Calculations on Fe13Ge3 [Pm-3m, #221] (-0.75% (001) biaxial strain) with GGA-PBEsol yield a V/N of 11.1 A^3/atom.